Relaxed structures from a DFT study of Ca on Ga's site next to interstitial Ga in GaN (P63mc)

They can include metastable forms and reference structures, such as a clean host or a free molecule. Learned potentials proposed many of the starting structures, and made any amorphous part.

A periodic cell (CaGa78N78, charge +2), relaxed in HSE06:
157
Lattice="11.1469 -2.7582 5.178 -1.5924 -8.2745 10.356 6.3697 -5.5163 -10.356" pbc="T T T"
N 7.964 -6.43 -8.363
Ga 6.347 -7.37 -7.797
N 4.71 -4.616 -5.868
N 6.337 -7.379 -5.847
N 9.59 -7.396 -5.835
N 12.746 -7.351 -5.798
Ga 7.962 -6.57 -5.304
Ga 6.357 -9.212 -5.182
Ga 4.763 -6.442 -5.191
Ga 11.161 -6.442 -5.199
Ga 7.835 -4.524 -3.598
N 6.249 -3.612 -3.356
N 9.559 -9.33 -3.277
N 7.988 -6.468 -3.318
N 6.381 -9.183 -3.225
N 12.731 -9.197 -3.224
N 15.912 -9.203 -3.238
N 4.792 -6.427 -3.239
N 11.128 -6.428 -3.221
N 3.171 -3.675 -3.231
Ga 9.597 -7.578 -2.717
Ga 7.933 -10.16 -2.586
Ga 11.18 -10.173 -2.589
Ga 4.783 -10.106 -2.591
Ga 14.328 -10.126 -2.596
Ga 12.745 -7.366 -2.591
Ga 15.895 -7.372 -2.636
Ga 6.372 -7.343 -2.591
Ga 4.756 -4.599 -2.589
Ca 9.261 -5.345 -1.695
N 9.519 -7.352 -0.671
N 3.186 -7.347 -0.652
N 11.13 -4.574 -0.667
N 6.369 -12.872 -0.618
N 4.785 -10.116 -0.637
N 7.963 -10.118 -0.637
N 11.146 -10.112 -0.646
N 14.327 -10.119 -0.644
N 6.357 -7.354 -0.638
N 12.727 -7.361 -0.642
N 4.779 -4.589 -0.644
N 3.182 -1.835 -0.63
N 7.943 -4.584 -0.272
Ga 7.96 -11.956 0.009
Ga 11.149 -11.953 -0.009
Ga 14.33 -11.956 -0.007
Ga 4.785 -11.946 0.016
Ga 3.199 -9.183 -0.021
Ga 6.367 -9.197 -0.013
Ga 9.555 -9.202 -0.008
Ga 12.742 -9.205 -0.006
Ga 11.18 -6.462 0.044
Ga 4.762 -6.426 -0.002
Ga 14.301 -6.43 0
Ga 3.184 -3.677 -0.006
Ga 1.599 -0.916 0.02
Ga 6.342 -3.661 0.053
Ga 7.845 -6.48 0.196
N 9.562 -14.706 1.945
N 11.159 -11.943 1.941
N 14.344 -11.945 1.943
N 3.205 -9.176 1.929
N 6.38 -9.183 1.935
N 9.566 -9.183 1.935
N 12.747 -9.188 1.941
N 1.604 -6.42 1.939
N 3.183 -3.683 1.947
N 4.777 -11.949 1.986
N 7.959 -11.95 1.984
N 4.783 -6.435 1.951
N 11.139 -6.431 1.967
N 6.339 -3.656 2.012
N 7.95 -6.469 2.08
N 9.581 -3.647 2.091
Ga 4.788 -10.081 2.548
Ga 6.366 -12.866 2.588
Ga 9.58 -12.874 2.553
Ga 12.754 -12.867 2.566
Ga 7.971 -10.086 2.559
Ga 11.157 -10.104 2.569
Ga 14.338 -10.109 2.576
Ga 6.339 -7.371 2.643
Ga 9.565 -7.368 2.631
Ga 12.741 -7.358 2.595
Ga 3.186 -7.342 2.582
Ga 1.59 -4.592 2.577
Ga 4.773 -4.603 2.598
Ga 7.941 -4.584 2.605
Ga 11.168 -4.599 2.639
Ga 3.208 -1.852 2.558
Ga 6.371 -1.829 2.607
N 9.608 -12.88 4.516
N 12.769 -12.871 4.515
N 1.587 -10.109 4.536
N 7.973 -10.073 4.509
N 11.151 -10.094 4.52
N 4.761 -10.048 4.494
N 12.741 -7.35 4.538
N 3.173 -7.341 4.535
N 1.576 -4.606 4.529
N 4.79 -4.624 4.544
N 14.336 -15.613 4.587
N 6.362 -7.367 4.576
N 9.564 -7.352 4.566
N 7.959 -4.599 4.559
N 11.161 -4.598 4.578
N 6.351 -12.859 4.664
Ga 4.6 -11.852 5.016
Ga 8.081 -11.885 5.054
Ga 11.21 -11.925 5.111
Ga 3.192 -3.743 5.123
Ga 12.737 -14.696 5.178
Ga 3.164 -9.16 5.183
Ga 6.371 -9.196 5.185
Ga 9.571 -9.179 5.185
Ga 12.747 -9.185 5.166
Ga 4.773 -6.452 5.192
Ga 1.582 -6.44 5.179
Ga 7.961 -6.436 5.183
Ga 11.155 -6.439 5.189
Ga 6.371 -3.683 5.176
Ga 9.55 -3.681 5.169
N 8.005 -11.962 7.039
N 12.721 -14.694 7.125
N 11.264 -11.891 7.069
N 3.177 -9.191 7.131
N 6.376 -9.228 7.133
N 9.55 -9.212 7.136
N 1.578 -6.461 7.13
N 4.781 -6.476 7.139
N 7.958 -6.448 7.135
N 11.141 -6.447 7.132
Ga 9.773 -12.803 7.64
Ga 12.802 -12.865 7.765
Ga 1.59 -10.113 7.771
Ga 4.767 -10.101 7.772
Ga 7.961 -10.129 7.78
Ga 11.171 -10.069 7.768
Ga -0.01 -7.366 7.779
Ga 3.175 -7.361 7.777
Ga 6.378 -7.38 7.768
Ga 9.548 -7.363 7.767
N 4.773 -10.117 9.716
N 7.959 -10.104 9.734
N 11.139 -10.115 9.715
N 3.18 -7.351 9.729
N 6.368 -7.359 9.718
N 9.549 -7.361 9.718
Ga 3.186 -9.194 10.348
Ga 11.147 -11.943 10.363
Ga 6.355 -9.187 10.363
Ga 9.557 -9.185 10.365
Ga 7.944 -11.832 10.562
N 11.142 -11.959 12.31
N 6.374 -9.195 12.315
N 9.559 -9.187 12.318
Ga 7.97 -10.069 13.006

A periodic cell (CaGa78N78), relaxed in HSE06:
157
Lattice="11.1469 -2.7582 5.178 -1.5924 -8.2745 10.356 6.3697 -5.5163 -10.356" pbc="T T T"
N 7.903 -6.603 -8.668
Ga 6.366 -7.372 -7.809
N 6.33 -7.375 -5.825
N 9.451 -7.307 -5.819
N 12.718 -7.328 -5.811
N 4.797 -4.607 -5.818
Ga 6.335 -9.223 -5.193
Ga 4.749 -6.437 -5.167
Ga 11.131 -6.488 -5.123
N 7.964 -4.633 -4.976
Ga 7.773 -6.623 -4.856
N 6.354 -9.195 -3.246
N 9.57 -9.184 -3.249
N 12.734 -9.184 -3.228
N 15.922 -9.207 -3.239
N 4.778 -6.44 -3.21
N 11.138 -6.428 -3.194
N 3.178 -3.695 -3.232
N 6.291 -3.636 -3.123
N 7.93 -6.548 -2.998
Ga 7.941 -4.593 -2.655
Ga 4.774 -10.112 -2.593
Ga 7.961 -10.083 -2.631
Ga 11.15 -10.111 -2.592
Ga 14.327 -10.106 -2.598
Ga 15.941 -7.371 -2.599
Ga 12.755 -7.35 -2.585
Ga 6.3 -7.409 -2.476
Ga 9.581 -7.387 -2.511
Ga 4.75 -4.605 -2.544
N 6.379 -12.878 -0.666
N 4.837 -10.103 -0.652
N 7.979 -10.061 -0.702
N 3.227 -1.855 -0.704
N 11.148 -10.108 -0.636
N 14.325 -10.107 -0.65
N 3.177 -7.36 -0.627
N 6.344 -7.368 -0.558
N 9.571 -7.357 -0.589
N 12.748 -7.353 -0.641
N 4.773 -4.614 -0.602
N 7.95 -4.598 -0.65
N 11.147 -4.617 -0.544
Ga 8.006 -11.905 -0.16
Ga 1.576 -0.998 -0.201
Ga 4.747 -11.944 -0.095
Ga 11.162 -11.938 0.013
Ga 14.331 -11.942 -0.012
Ga 3.234 -9.213 0.002
Ga 6.397 -9.208 0.027
Ga 9.556 -9.192 0.011
Ga 12.743 -9.187 -0.008
Ga 11.16 -6.454 0.035
Ga 4.755 -6.442 0.039
Ga 7.957 -6.424 -0.002
Ga 14.342 -6.449 0.002
Ga 3.195 -3.672 -0.014
Ga 6.373 -3.681 -0.008
Ga 9.53 -3.682 -0.011
N 8.027 -11.862 1.742
N 9.527 -14.714 1.922
N 4.755 -11.954 1.867
N 14.352 -11.938 1.926
N 9.536 -9.176 1.947
N 12.757 -9.182 1.93
N 3.182 -3.711 1.944
N 9.529 -3.683 1.935
N 11.175 -11.937 2
N 3.212 -9.208 1.964
N 6.379 -9.206 1.975
N 11.145 -6.461 1.965
N 1.592 -6.445 1.959
N 4.77 -6.442 1.981
N 7.948 -6.429 1.955
N 6.355 -3.669 1.954
Ga 6.374 -12.931 2.076
Ga 9.539 -12.842 2.457
Ga 11.121 -4.611 2.525
Ga 3.134 -1.878 2.459
Ga 12.801 -12.895 2.586
Ga 4.797 -10.141 2.592
Ga 7.971 -10.125 2.581
Ga 14.32 -10.115 2.596
Ga 11.149 -10.043 2.585
Ga 3.179 -7.369 2.592
Ga 6.368 -7.36 2.589
Ga 12.739 -7.355 2.599
Ga 9.537 -7.345 2.595
Ga 1.577 -4.613 2.576
Ga 4.779 -4.602 2.584
Ga 7.945 -4.593 2.585
Ga 6.349 -1.83 2.58
Ga 7.418 -13.55 3.936
N 14.342 -15.691 4.515
N 9.192 -12.98 4.453
N 12.969 -13 4.469
N 4.798 -10.143 4.548
N 11.138 -9.863 4.472
N 3.184 -7.356 4.545
N 6.354 -7.345 4.544
N 9.512 -7.293 4.543
N 12.76 -7.314 4.545
N 1.577 -4.595 4.535
N 4.76 -4.57 4.536
N 7.931 -4.578 4.54
N 11.101 -4.632 4.454
N 1.625 -10.129 4.578
N 7.963 -10.085 4.56
Ca 11.116 -11.983 5.098
Ga 12.788 -14.739 5.172
Ga 3.206 -9.198 5.174
Ga 6.358 -9.172 5.192
Ga 12.74 -9.154 5.177
Ga 9.562 -9.111 5.181
Ga 1.594 -6.437 5.179
Ga 4.768 -6.42 5.165
Ga 7.933 -6.407 5.181
Ga 11.141 -6.435 5.158
Ga 3.161 -3.686 5.162
Ga 6.357 -3.662 5.178
Ga 9.557 -3.709 5.157
Ga 4.733 -11.945 5.281
Ga 7.981 -11.746 5.487
N 12.754 -14.722 7.132
N 3.199 -9.176 7.116
N 6.372 -9.188 7.148
N 9.556 -9.181 7.141
N 11.133 -6.455 7.121
N 1.6 -6.421 7.13
N 4.785 -6.421 7.114
N 7.95 -6.427 7.133
N 11.166 -11.96 7.339
N 8.036 -11.886 7.353
Ga 1.615 -10.125 7.712
Ga 0 -7.354 7.731
Ga 3.202 -7.346 7.734
Ga 12.762 -12.877 7.797
Ga 4.77 -10.09 7.802
Ga 11.146 -10.117 7.8
Ga 6.363 -7.343 7.77
Ga 9.545 -7.349 7.759
Ga 9.602 -12.872 7.885
Ga 7.978 -10.039 7.864
N 4.782 -10.103 9.741
N 3.226 -7.353 9.681
N 9.536 -7.363 9.709
N 6.368 -7.345 9.725
N 7.958 -10.088 9.783
N 11.142 -10.093 9.76
Ga 11.164 -11.952 10.346
Ga 3.184 -9.188 10.317
Ga 6.358 -9.182 10.374
Ga 9.552 -9.186 10.385
N 11.151 -11.957 12.306
N 6.351 -9.206 12.304
N 9.541 -9.193 12.326
Ga 7.943 -10.132 12.927

A periodic cell (CaGa78N78, charge +2), relaxed in DD-r2SCAN (18.4% exact exchange):
157
Lattice="11.0986 -2.7462 5.1569 -1.5855 -8.2385 10.3138 6.342 -5.4924 -10.3138" pbc="T T T"
N 7.927 -6.402 -8.328
Ga 6.316 -7.338 -7.766
N 9.546 -7.364 -5.812
N 6.306 -7.348 -5.824
N 12.688 -7.319 -5.773
N 4.686 -4.596 -5.844
Ga 7.924 -6.544 -5.284
Ga 6.326 -9.172 -5.16
Ga 4.739 -6.415 -5.17
Ga 11.11 -6.414 -5.177
Ga 7.8 -4.505 -3.591
N 9.514 -9.289 -3.263
N 7.949 -6.441 -3.308
N 6.221 -3.597 -3.341
N 12.672 -9.157 -3.21
N 15.84 -9.163 -3.225
N 6.351 -9.143 -3.212
N 4.768 -6.399 -3.226
N 11.075 -6.399 -3.207
N 3.155 -3.659 -3.217
Ga 9.552 -7.544 -2.703
Ga 4.759 -10.062 -2.58
Ga 7.896 -10.116 -2.575
Ga 11.128 -10.129 -2.578
Ga 14.262 -10.082 -2.585
Ga 6.341 -7.312 -2.581
Ga 12.687 -7.334 -2.58
Ga 15.822 -7.339 -2.625
Ga 4.734 -4.578 -2.578
Ca 9.213 -5.319 -1.692
N 9.475 -7.322 -0.667
N 11.08 -4.553 -0.663
N 6.338 -12.816 -0.615
N 4.762 -10.072 -0.634
N 7.925 -10.074 -0.634
N 11.094 -10.068 -0.643
N 14.262 -10.075 -0.641
N 3.17 -7.315 -0.649
N 6.327 -7.321 -0.635
N 12.668 -7.329 -0.639
N 4.755 -4.569 -0.641
N 3.166 -1.826 -0.626
N 7.904 -4.563 -0.264
Ga 4.762 -11.894 0.017
Ga 7.923 -11.904 0.011
Ga 11.098 -11.901 -0.009
Ga 14.265 -11.904 -0.006
Ga 6.337 -9.157 -0.013
Ga 9.511 -9.162 -0.007
Ga 12.683 -9.165 -0.005
Ga 3.182 -9.142 -0.02
Ga 4.739 -6.398 -0.001
Ga 11.128 -6.434 0.044
Ga 14.236 -6.402 0.001
Ga 3.167 -3.661 -0.005
Ga 1.59 -0.911 0.022
Ga 6.31 -3.644 0.055
Ga 7.809 -6.453 0.197
N 9.518 -14.642 1.937
N 11.108 -11.891 1.933
N 14.279 -11.893 1.936
N 3.188 -9.136 1.922
N 6.35 -9.142 1.927
N 9.522 -9.143 1.928
N 12.689 -9.147 1.934
N 1.594 -6.392 1.931
N 4.759 -6.407 1.943
N 3.167 -3.667 1.939
N 4.753 -11.897 1.979
N 7.922 -11.898 1.976
N 11.087 -6.403 1.959
N 6.307 -3.639 2.006
N 7.913 -6.441 2.073
N 9.537 -3.631 2.083
Ga 9.536 -12.818 2.543
Ga 4.765 -10.037 2.538
Ga 7.934 -10.041 2.548
Ga 3.192 -1.844 2.548
Ga 6.336 -12.81 2.58
Ga 12.697 -12.811 2.556
Ga 11.106 -10.06 2.559
Ga 14.273 -10.065 2.566
Ga 3.17 -7.309 2.572
Ga 6.309 -7.339 2.633
Ga 9.521 -7.336 2.621
Ga 12.683 -7.326 2.585
Ga 1.58 -4.572 2.568
Ga 4.749 -4.583 2.589
Ga 7.904 -4.564 2.595
Ga 11.117 -4.579 2.63
Ga 6.341 -1.82 2.598
N 9.564 -12.824 4.497
N 12.711 -12.815 4.497
N 1.578 -10.065 4.518
N 11.1 -10.05 4.502
N 4.738 -10.004 4.476
N 7.936 -10.028 4.49
N 3.157 -7.309 4.517
N 9.52 -7.319 4.548
N 12.683 -7.318 4.52
N 1.567 -4.586 4.511
N 4.767 -4.604 4.527
N 7.921 -4.579 4.54
N 14.271 -15.545 4.569
N 6.321 -12.803 4.644
N 6.332 -7.334 4.558
N 11.11 -4.578 4.56
Ga 4.576 -11.8 4.996
Ga 8.045 -11.832 5.032
Ga 11.159 -11.874 5.091
Ga 12.689 -9.145 5.146
Ga 3.175 -3.727 5.104
Ga 9.506 -3.665 5.149
Ga 12.679 -14.631 5.158
Ga 6.341 -9.155 5.165
Ga 3.148 -9.12 5.163
Ga 9.526 -9.139 5.165
Ga 1.573 -6.411 5.159
Ga 4.749 -6.424 5.172
Ga 7.924 -6.407 5.163
Ga 11.104 -6.411 5.169
Ga 6.341 -3.667 5.156
N 7.969 -11.908 7.007
N 11.212 -11.839 7.041
N 12.663 -14.63 7.097
N 3.161 -9.151 7.103
N 6.345 -9.188 7.104
N 9.506 -9.172 7.108
N 1.568 -6.433 7.102
N 4.758 -6.448 7.11
N 7.92 -6.42 7.107
N 11.089 -6.419 7.103
Ga 9.727 -12.746 7.612
Ga 12.744 -12.809 7.735
Ga 1.58 -10.069 7.741
Ga 4.744 -10.059 7.742
Ga 7.923 -10.085 7.749
Ga 11.12 -10.025 7.737
Ga -0.012 -7.334 7.749
Ga 3.158 -7.329 7.746
Ga 6.347 -7.349 7.737
Ga 9.504 -7.331 7.736
N 4.75 -10.072 9.677
N 7.922 -10.06 9.694
N 11.089 -10.071 9.676
N 3.163 -7.319 9.69
N 6.338 -7.327 9.679
N 9.505 -7.33 9.679
Ga 11.097 -11.891 10.323
Ga 3.169 -9.153 10.307
Ga 6.325 -9.148 10.321
Ga 9.513 -9.145 10.323
Ga 7.909 -11.781 10.52
N 11.091 -11.907 12.261
N 6.343 -9.155 12.266
N 9.514 -9.148 12.268
Ga 7.932 -10.025 12.954

A periodic cell (CaGa78N78), relaxed in DD-r2SCAN (18.4% exact exchange):
157
Lattice="11.0986 -2.7462 5.1569 -1.5855 -8.2385 10.3138 6.342 -5.4924 -10.3138" pbc="T T T"
N 7.871 -6.58 -8.633
Ga 6.342 -7.343 -7.775
N 6.305 -7.346 -5.799
N 9.41 -7.277 -5.794
N 12.665 -7.298 -5.785
N 4.78 -4.59 -5.792
Ga 6.309 -9.187 -5.169
Ga 11.085 -6.462 -5.1
Ga 4.731 -6.412 -5.144
N 7.931 -4.617 -4.948
Ga 7.74 -6.598 -4.831
N 6.329 -9.158 -3.231
N 15.856 -9.17 -3.223
N 9.531 -9.147 -3.234
N 12.682 -9.146 -3.212
N 4.761 -6.415 -3.194
N 11.092 -6.403 -3.18
N 3.167 -3.682 -3.217
N 6.265 -3.622 -3.105
N 7.898 -6.525 -2.981
Ga 4.757 -10.071 -2.579
Ga 11.105 -10.07 -2.579
Ga 14.268 -10.065 -2.585
Ga 7.929 -10.042 -2.618
Ga 12.703 -7.32 -2.571
Ga 15.876 -7.342 -2.585
Ga 7.91 -4.577 -2.643
Ga 6.274 -7.38 -2.462
Ga 9.543 -7.357 -2.497
Ga 4.731 -4.588 -2.529
N 6.355 -12.826 -0.663
N 7.948 -10.02 -0.698
N 3.216 -1.85 -0.699
N 4.821 -10.063 -0.647
N 11.103 -10.067 -0.63
N 14.266 -10.066 -0.645
N 3.167 -7.33 -0.622
N 6.319 -7.339 -0.552
N 9.532 -7.328 -0.583
N 12.696 -7.324 -0.636
N 4.755 -4.597 -0.596
N 7.919 -4.581 -0.645
N 11.101 -4.6 -0.539
Ga 7.973 -11.857 -0.157
Ga 1.572 -0.996 -0.199
Ga 4.731 -11.896 -0.092
Ga 11.117 -11.889 0.017
Ga 14.271 -11.893 -0.009
Ga 3.225 -9.175 0.006
Ga 6.373 -9.171 0.03
Ga 9.517 -9.155 0.014
Ga 12.69 -9.15 -0.006
Ga 4.738 -6.417 0.043
Ga 7.926 -6.399 0
Ga 11.115 -6.429 0.038
Ga 14.283 -6.424 0.005
Ga 3.185 -3.658 -0.01
Ga 6.349 -3.667 -0.005
Ga 9.492 -3.669 -0.008
N 7.996 -11.813 1.735
N 9.487 -14.652 1.917
N 4.739 -11.907 1.862
N 14.293 -11.889 1.92
N 9.498 -9.139 1.941
N 12.705 -9.145 1.924
N 7.917 -6.403 1.949
N 3.171 -3.698 1.939
N 6.33 -3.655 1.948
N 9.49 -3.671 1.929
N 11.129 -11.888 1.997
N 3.202 -9.171 1.959
N 6.355 -9.169 1.97
N 1.589 -6.42 1.954
N 4.752 -6.417 1.976
N 11.099 -6.437 1.96
Ga 6.352 -12.88 2.076
Ga 9.499 -12.788 2.451
Ga 11.076 -4.594 2.516
Ga 3.122 -1.873 2.453
Ga 12.749 -12.842 2.577
Ga 4.78 -10.102 2.584
Ga 7.94 -10.084 2.573
Ga 14.261 -10.074 2.589
Ga 11.104 -10.002 2.577
Ga 3.169 -7.34 2.584
Ga 6.344 -7.331 2.582
Ga 9.498 -7.316 2.588
Ga 12.686 -7.326 2.592
Ga 1.573 -4.596 2.568
Ga 4.761 -4.585 2.576
Ga 7.914 -4.576 2.578
Ga 6.323 -1.825 2.572
Ga 7.382 -13.497 3.928
N 9.149 -12.928 4.435
N 11.056 -4.616 4.438
N 14.283 -15.627 4.499
N 12.922 -12.95 4.451
N 4.781 -10.102 4.533
N 7.931 -10.045 4.543
N 11.093 -9.818 4.455
N 3.173 -7.326 4.529
N 6.329 -7.316 4.528
N 9.473 -7.264 4.527
N 12.708 -7.285 4.529
N 1.573 -4.578 4.519
N 4.742 -4.552 4.52
N 7.899 -4.561 4.524
N 1.621 -10.088 4.561
Ca 11.07 -11.935 5.074
Ga 4.75 -6.395 5.147
Ga 11.096 -6.41 5.14
Ga 3.15 -3.672 5.143
Ga 9.519 -3.697 5.139
Ga 12.737 -14.679 5.154
Ga 3.196 -9.161 5.155
Ga 6.333 -9.135 5.173
Ga 9.522 -9.074 5.163
Ga 12.689 -9.117 5.159
Ga 1.59 -6.412 5.16
Ga 7.901 -6.382 5.163
Ga 6.333 -3.649 5.16
Ga 4.714 -11.896 5.265
Ga 7.949 -11.698 5.467
N 12.703 -14.661 7.106
N 6.348 -9.151 7.122
N 3.188 -9.138 7.09
N 9.517 -9.144 7.114
N 1.596 -6.395 7.103
N 4.767 -6.395 7.088
N 7.918 -6.402 7.107
N 11.088 -6.431 7.094
N 11.121 -11.912 7.313
N 8.004 -11.837 7.326
Ga 1.611 -10.084 7.683
Ga 0.002 -7.325 7.702
Ga 3.191 -7.317 7.706
Ga 6.338 -7.313 7.742
Ga 9.506 -7.32 7.73
Ga 12.71 -12.825 7.767
Ga 11.101 -10.076 7.77
Ga 4.752 -10.048 7.775
Ga 7.946 -9.998 7.835
Ga 9.563 -12.819 7.856
N 3.215 -7.324 9.644
N 4.764 -10.062 9.705
N 11.096 -10.052 9.723
N 7.926 -10.047 9.746
N 6.343 -7.316 9.688
N 9.497 -7.334 9.672
Ga 11.119 -11.903 10.306
Ga 3.173 -9.151 10.279
Ga 6.333 -9.145 10.335
Ga 9.513 -9.149 10.345
N 11.106 -11.908 12.258
N 6.326 -9.17 12.256
N 9.503 -9.156 12.278
Ga 7.911 -10.091 12.878

A periodic cell (CaGa78N78, charge +2), relaxed in r2SCAN:
157
Lattice="11.1433 -2.7573 5.1844 -1.5919 -8.2718 10.3687 6.3676 -5.5145 -10.3687" pbc="T T T"
N 7.958 -6.428 -8.375
Ga 6.343 -7.367 -7.805
N 6.332 -7.377 -5.856
N 4.706 -4.616 -5.876
N 9.585 -7.393 -5.844
N 12.739 -7.349 -5.806
Ga 7.956 -6.568 -5.309
Ga 6.352 -9.209 -5.186
Ga 4.759 -6.441 -5.195
Ga 11.155 -6.44 -5.204
Ga 7.828 -4.521 -3.596
N 6.24 -3.608 -3.359
N 9.553 -9.33 -3.282
N 7.981 -6.469 -3.324
N 6.376 -9.18 -3.23
N 12.725 -9.195 -3.228
N 15.904 -9.2 -3.243
N 4.787 -6.425 -3.244
N 11.123 -6.427 -3.226
N 3.167 -3.674 -3.235
Ga 9.593 -7.579 -2.717
Ga 7.927 -10.157 -2.587
Ga 11.175 -10.17 -2.59
Ga 4.778 -10.102 -2.592
Ga 14.321 -10.122 -2.597
Ga 12.74 -7.364 -2.592
Ga 15.887 -7.369 -2.637
Ga 6.367 -7.341 -2.593
Ga 4.751 -4.598 -2.59
Ca 9.257 -5.344 -1.698
N 9.514 -7.354 -0.67
N 3.182 -7.345 -0.653
N 11.128 -4.571 -0.665
N 6.364 -12.868 -0.62
N 4.78 -10.113 -0.639
N 7.957 -10.115 -0.638
N 11.14 -10.109 -0.646
N 14.32 -10.116 -0.645
N 6.35 -7.351 -0.639
N 12.721 -7.359 -0.643
N 4.773 -4.587 -0.645
N 3.178 -1.834 -0.631
N 7.932 -4.579 -0.278
Ga 7.954 -11.952 0.011
Ga 14.323 -11.952 -0.005
Ga 4.781 -11.943 0.017
Ga 11.142 -11.949 -0.007
Ga 3.195 -9.18 -0.019
Ga 6.362 -9.194 -0.011
Ga 9.549 -9.2 -0.006
Ga 12.735 -9.203 -0.003
Ga 11.175 -6.461 0.046
Ga 4.757 -6.424 0
Ga 14.294 -6.428 0.002
Ga 3.179 -3.675 -0.004
Ga 1.595 -0.915 0.022
Ga 6.334 -3.657 0.055
Ga 7.838 -6.477 0.196
N 9.556 -14.701 1.946
N 11.153 -11.939 1.943
N 14.336 -11.941 1.945
N 3.201 -9.173 1.931
N 6.375 -9.179 1.937
N 9.561 -9.181 1.938
N 12.74 -9.185 1.944
N 1.6 -6.418 1.941
N 3.179 -3.682 1.949
N 4.772 -11.945 1.987
N 7.954 -11.946 1.985
N 4.778 -6.433 1.953
N 11.132 -6.429 1.969
N 6.333 -3.654 2.014
N 7.945 -6.465 2.081
N 9.574 -3.646 2.091
Ga 6.361 -12.862 2.594
Ga 9.574 -12.87 2.558
Ga 12.747 -12.863 2.571
Ga 4.784 -10.078 2.553
Ga 7.965 -10.083 2.564
Ga 11.15 -10.101 2.574
Ga 14.33 -10.106 2.582
Ga 6.334 -7.368 2.647
Ga 9.559 -7.365 2.634
Ga 12.734 -7.356 2.6
Ga 3.182 -7.339 2.587
Ga 1.586 -4.59 2.582
Ga 4.768 -4.601 2.603
Ga 7.935 -4.582 2.611
Ga 11.162 -4.597 2.643
Ga 3.204 -1.851 2.563
Ga 6.366 -1.827 2.612
N 9.602 -12.876 4.52
N 12.762 -12.867 4.52
N 1.585 -10.105 4.541
N 7.968 -10.068 4.513
N 11.145 -10.091 4.525
N 4.758 -10.044 4.499
N 3.17 -7.338 4.54
N 12.734 -7.348 4.543
N 1.573 -4.604 4.534
N 4.786 -4.622 4.55
N 14.328 -15.609 4.591
N 6.358 -7.364 4.581
N 9.558 -7.349 4.571
N 7.953 -4.597 4.563
N 11.154 -4.597 4.582
N 6.346 -12.854 4.668
Ga 4.597 -11.849 5.023
Ga 8.076 -11.881 5.062
Ga 11.203 -11.922 5.118
Ga 3.188 -3.742 5.131
Ga 12.731 -14.691 5.186
Ga 3.161 -9.157 5.191
Ga 6.367 -9.192 5.194
Ga 9.565 -9.176 5.193
Ga 12.74 -9.181 5.174
Ga 1.579 -6.437 5.187
Ga 4.768 -6.45 5.2
Ga 7.956 -6.433 5.192
Ga 11.148 -6.436 5.197
Ga 6.366 -3.681 5.184
Ga 9.544 -3.68 5.177
N 8.003 -11.955 7.046
N 12.715 -14.69 7.134
N 11.261 -11.885 7.076
N 3.173 -9.187 7.14
N 6.371 -9.224 7.141
N 9.544 -9.208 7.145
N 1.575 -6.458 7.138
N 4.777 -6.474 7.147
N 7.952 -6.446 7.143
N 11.134 -6.445 7.139
Ga 9.77 -12.798 7.652
Ga 12.797 -12.861 7.777
Ga 1.586 -10.109 7.783
Ga 4.763 -10.097 7.784
Ga 7.956 -10.125 7.791
Ga 11.165 -10.065 7.78
Ga -0.012 -7.363 7.79
Ga 3.171 -7.358 7.788
Ga 6.373 -7.378 7.78
Ga 9.542 -7.36 7.778
N 4.768 -10.112 9.728
N 7.953 -10.099 9.744
N 11.134 -10.111 9.727
N 6.363 -7.356 9.73
N 9.544 -7.359 9.729
N 3.176 -7.348 9.74
Ga 11.142 -11.938 10.379
Ga 3.181 -9.19 10.363
Ga 6.35 -9.183 10.377
Ga 9.551 -9.182 10.379
Ga 7.938 -11.827 10.574
N 11.136 -11.954 12.325
N 6.368 -9.192 12.33
N 9.553 -9.184 12.332
Ga 7.964 -10.065 13.023
